DFT results

[DD-RSH-CAM] ordered Mg0.5Zn0.5O (Pmc21), substitutional cerium on the magnesium site, ordered alloy: nearest-neighbor Ce-O distance (charge state +2) = 2.07 Å, magnitude of the Ce displacement from its lattice site for defect charge +2 = 0.11 Å, nearest-neighbor Ce-O distance (charge state +1) = 2.22 Å, magnitude of the Ce displacement from its lattice site for defect charge +1 = 0.06 Å